DFT results

VRhGa$_2$ (space group R-3m) / r²SCAN / volume: 14.7 Å³/atom
Ba$_2$Sr$_2$BeO$_5$ (space group P2$_1$2$_1$2$_1$) / r²SCAN / volume: 17.5 Å³/atom
Mg$_3$B$_2$N$_4$ (space group P-6) / r²SCAN / volume: 11.0 Å³/atom
AgPtSe$_2$ (space group P-1) / r2SCAN+rVV10 / volume: 20.1 Å³/atom
MgZrSnO$_4$ (space group I4/mmm) / r2SCAN+rVV10 / volume: 14.1 Å³/atom
BiCuVO4(O2) (space group P21/c) / r2SCAN+rVV10 / volume: 12.8 Å³/atom
Sr$_2$Ni$_2$CoFeN$_4$ (space group P-1) / r²SCAN / volume: 15.2 Å³/atom
La2NiMnO6 (space group P321) / r2SCAN+U / volume: 12.0 Å³/atom